We ran LDA on MgMnTeO6 in P312 (remark: not the ground state) and found that its maximum spin magnetic moment on a single atom is 2.582 μB.

When neutral Sb_Hf (15-fold site) in Hf10PtSb5 in C2 (32-atom cell) is calculated with r²SCAN, the DOS near E_F (about ±0.4 eV) is 0.590 states/eV per atom.

We ran LDA on ThNiSi(110) in I4_1md (4.3 Å film) (remark: doubtful: it includes the strain energy of another functional's geometry) and found that its E_surf is 1.71 J m⁻².

We ran vdW-DF-cx on In_Zn (next to 8 Ca) in Ca6AuZn5 in C2/m (1 in 15) (remark: doubtful: it includes the strain energy of another functional's geometry) and found that its substitution energy is -0.81 eV.